First-principles data

crystal; symmetry; method; result
ordered Ba0.5Sr0.5AuIn; #164; r2SCAN; "Ba 5d projected DOS at the Fermi level (states/eV per Ba atom) 0.70; Sr 4d projected DOS at the Fermi level (states/eV per Sr atom) 0.57; Au 5d projected DOS at the Fermi level (states/eV per Au atom) 0.11; In 5s projected DOS at the Fermi level (states/eV per In atom) 0.034; In 5p projected DOS at the Fermi level (states/eV per In atom) 1.41"
Ba2MnSnSe5; #36; r2SCAN+rVV10; "Ba 5d projected DOS at the Fermi level (states/eV per Ba atom) 0.042; Mn 3d projected DOS at the Fermi level (states/eV per Mn atom) 0.21; Sn 5s projected DOS at the Fermi level (states/eV per Sn atom) 0.084; Sn 5p projected DOS at the Fermi level (states/eV per Sn atom) 0.044; Se 4p projected DOS at the Fermi level (states/eV per Se atom) 0.16"
Sr2YRhO6; #14; r2SCAN; "Sr 4d projected DOS at the Fermi level (states/eV per Sr atom) 0.052; Y 4d projected DOS at the Fermi level (states/eV per Y atom) 0.079; Rh 4d projected DOS at the Fermi level (states/eV per Rh atom) 1.85; O 2p projected DOS at the Fermi level (states/eV per O atom) 0.24"
ordered BaMg1.5Zn0.5Ge2; #115; r2SCAN; "Ba 5d projected DOS at the Fermi level (states/eV per Ba atom) 0.13; Zn 3d projected DOS at the Fermi level (states/eV per Zn atom) 0.010; Ge 4s projected DOS at the Fermi level (states/eV per Ge atom) 0.029; Ge 4p projected DOS at the Fermi level (states/eV per Ge atom) 0.40"
Ti2NiRu; #123; r2SCAN; "Ti 3d projected DOS at the Fermi level (states/eV per Ti atom) 0.62; Ni 3d projected DOS at the Fermi level (states/eV per Ni atom) 0.30; Ru 4d projected DOS at the Fermi level (states/eV per Ru atom) 0.16"
Zr4WZn3; #123; r2SCAN; "Zr 4d projected DOS at the Fermi level (states/eV per Zr atom) 0.67; W 5d projected DOS at the Fermi level (states/eV per W atom) 0.77; Zn 3d projected DOS at the Fermi level (states/eV per Zn atom) 0.012"
YAuZn3; #63; r2SCAN; "Y 4d projected DOS at the Fermi level (states/eV per Y atom) 0.90; Au 5d projected DOS at the Fermi level (states/eV per Au atom) 0.062; Zn 3d projected DOS at the Fermi level (states/eV per Zn atom) 0.008"
Ba3Au2In3; #63; r2SCAN; "Ba 5d projected DOS at the Fermi level (states/eV per Ba atom) 0.64; Au 5d projected DOS at the Fermi level (states/eV per Au atom) 0.090; In 5s projected DOS at the Fermi level (states/eV per In atom) 0.039; In 5p projected DOS at the Fermi level (states/eV per In atom) 0.82"
LiCa2Ge3; #58; r2SCAN; "Ca 3d projected DOS at the Fermi level (states/eV per Ca atom) 0.17; Ge 4s projected DOS at the Fermi level (states/eV per Ge atom) 0.003; Ge 4p projected DOS at the Fermi level (states/eV per Ge atom) 0.20"
CaZnAl; R-3m; r2SCAN; "Ca 3d projected DOS at the Fermi level (states/eV per Ca atom) 0.49; Zn 3d projected DOS at the Fermi level (states/eV per Zn atom) 0.009; Al 3p projected DOS at the Fermi level (states/eV per Al atom) 0.34"
BaSrIr2Si2; P4mm; r2SCAN+rVV10; "Ba 5d projected DOS at the Fermi level (states/eV per Ba atom) 0.76; Sr 4d projected DOS at the Fermi level (states/eV per Sr atom) 0.60; Ir 5d projected DOS at the Fermi level (states/eV per Ir atom) 0.24; Si 3p projected DOS at the Fermi level (states/eV per Si atom) 0.22"
La2Ir4AlSn3; P-4m2; r2SCAN; "La 5d projected DOS at the Fermi level (states/eV per La atom) 0.89; La 4f projected DOS at the Fermi level (states/eV per La atom) 0.11; Ir 5d projected DOS at the Fermi level (states/eV per Ir atom) 0.52; Al 3p projected DOS at the Fermi level (states/eV per Al atom) 0.65; Sn 5s projected DOS at the Fermi level (states/eV per Sn atom) 0.040; Sn 5p projected DOS at the Fermi level (states/eV per Sn atom) 0.44"
TiAl2Ge; #139; r2SCAN; "Ti 3d projected DOS at the Fermi level (states/eV per Ti atom) 1.11; Al 3p projected DOS at the Fermi level (states/eV per Al atom) 0.082; Ge 4s projected DOS at the Fermi level (states/eV per Ge atom) 0.010; Ge 4p projected DOS at the Fermi level (states/eV per Ge atom) 0.33"
CaRuIn4; #51; r2SCAN; "Ca 3d projected DOS at the Fermi level (states/eV per Ca atom) 0.32; Ru 4d projected DOS at the Fermi level (states/eV per Ru atom) 1.06; In 5s projected DOS at the Fermi level (states/eV per In atom) 0.037; In 5p projected DOS at the Fermi level (states/eV per In atom) 0.46"
Nb2CuC; #194; r2SCAN; "Nb 4d projected DOS at the Fermi level (states/eV per Nb atom) 0.92; Cu 3d projected DOS at the Fermi level (states/eV per Cu atom) 0.24; C 2p projected DOS at the Fermi level (states/eV per C atom) 0.12"
U3Hf2ZrN6; C2/m; r2SCAN; "U 6d projected DOS at the Fermi level (states/eV per U atom) 0.28; U 5f projected DOS at the Fermi level (states/eV per U atom) 0.74; Hf 5d projected DOS at the Fermi level (states/eV per Hf atom) 0.21; Zr 4d projected DOS at the Fermi level (states/eV per Zr atom) 0.33; N 2p projected DOS at the Fermi level (states/eV per N atom) 0.051"